Simulation summary

a single W adatom on monolayer WSe2
functional: transition-state theory on r2SCAN+rVV10
remark: this method missed its lab check on barriers; the adatom is metastable, as it's lower once it enters or rearranges the surface
hopping rate per path in the easiest direction at 25 °C: 4.8e+08 s⁻¹
hopping rate per path in the easiest direction at 100 °C: 3e+09 s⁻¹
hopping rate per path in the easiest direction at 250 °C: 2.5e+10 s⁻¹
hopping rate per path in the easiest direction at 400 °C: 7.9e+10 s⁻¹

single Cu atom adsorbed on Pd(111)
functional: transition-state theory on PBEsol
remark: the same calculation in r2SCAN+rVV10 missed its lab check on barriers; only a scale, as the barrier is under 3 kT
hopping rate per path in the easiest direction at 250 °C: 1.3e+11 s⁻¹
hopping rate per path in the easiest direction at 400 °C: 2.5e+11 s⁻¹

isolated Cu adatom on Ir(111) under 3% biaxial compressive strain
functional: transition-state theory on PBEsol with r2SCAN+rVV10's prefactor
remark: not checked against measurements
hopping rate per path in the easiest direction at 25 °C: 6.6e+09 s⁻¹
hopping rate per path in the easiest direction at 100 °C: 2.1e+10 s⁻¹
hopping rate per path in the easiest direction at 250 °C: 7.9e+10 s⁻¹

a single Ru adatom on one layer of pseudomorphic Ag on Ru(0001)
functional: transition-state theory on RPBE with r2SCAN+rVV10's prefactor
remark: not checked against measurements; the search for paths was incomplete; a saddle lies slightly off the traced path; the added element's arrangement is assumed; only a scale, as the barrier is under 3 kT
hopping rate per path in the easiest direction at 25 °C: 1.1e+11 s⁻¹
hopping rate per path in the easiest direction at 100 °C: 1.8e+11 s⁻¹
hopping rate per path in the easiest direction at 250 °C: 3.4e+11 s⁻¹
hopping rate per path in the easiest direction at 400 °C: 4.7e+11 s⁻¹